crystal, case, method, ¹⁴N nuclear quadrupole coupling constant [MHz], Voronoi spin population of the atom [electrons]
aluminium nitride, "B atom occupying an Al lattice site neighboring a Ca atom occupying an Al lattice site, charge 0, spin 1/2, about Cs symmetry, nucleus: N with 3 Al at 1.91 to 1.92 Å, with the most spin", r2SCAN on HSE06 geometries, 5.44, 0.793